First-principles data

MgSiO3 (C2/m), (001) surface, 16.7 Å film | PBE+D3(BJ) | electron affinity: 3.6 eV
(010)-oriented InI surface (Cmcm, No. 63), 18.7 Å film | PBE+SOC | electron affinity: 3.2 eV
CdS, slab model of the (112̄0) surface, about 8 Å thick, with Se for the outermost S | HSE06@PBE | electron affinity: 4.0 eV
(112̄0)-oriented CaGaGeH surface (P3m1, No. 156), 8.3 Å film | PBE0@PBE | electron affinity: 2.9 eV
In4GaP4As (Cm), (010) surface, 8.2 Å film | DFT (PBEsol) | electron affinity: 4.0 eV
(001)-oriented pyrite FeS₂ surface, 5.3 Å film | DFT-LDA (remark: doubtful) | electron affinity: 4.7 eV
WMoO₆ (Pmc2₁, No. 26), ultrathin sheet, 1 layer | r2SCAN meta-GGA (remark: doubtful) | electron affinity: 7.0 eV
InScS3 (P63/mmc), (10-10) surface, 14.4 Å film | DFT-LDA | electron affinity: 5.0 eV